| crystal | system | theory | remark | result |
|---|---|---|---|---|
| third transition state in the aqueous cleavage of the Si-Si bond of Si(GeH3)(SiH3)(OH)-SiH3 (a cluster model of SiGe) by HF2⁻ | 3 further explicit waters, etchant at 1 mol/L, associative path; at this point: 2 H transfers | B3LYP-D4/C-PCM | - | Si-Si bond distance (bond to the leaving group) 4.126 angstrom; imaginary frequency (absolute value) 326 cm⁻¹ |
| 2H-MoS2 | Au substituting for Mo (Au_Mo) | G0W0@r2SCAN + r2SCAN+rVV10 relaxation energies | spin-orbit coupling matters here, and is left out; less sure for a partly filled d or f shell; a charge may not be stable; a lower state may be missing; not converged with the cell's size; not checked against measurements | charge-state transition level (-1/-2) referenced to the VBM 1.20 eV |